{"formula": "HfTa2N", "sg": "P4/nmm", "case": "compare: mixture", "xc": "PBEsol against the same mixture relaxed again", "E(compound) − E(competing-phase mixture) in PBEsol [meV per atom]": 41}
{"formula": "GaZr4N3", "sg": "P63/mmc", "case": "compare: mixture", "xc": "PBEsol against the same mixture relaxed again", "E(compound) − E(competing-phase mixture) in PBEsol [meV per atom]": 7}
{"formula": "Sr2Mg12Pt7", "sg": "P-6", "case": "compare: mixture", "xc": "PBEsol against the same mixture relaxed again", "E(compound) − E(competing-phase mixture) in PBEsol [meV per atom]": 11}
{"formula": "Pd5Sn2", "sg": "Ibam", "case": "compare: mixture", "xc": "PBEsol against the same mixture relaxed again", "E(compound) − E(competing-phase mixture) in PBEsol [meV per atom]": 32}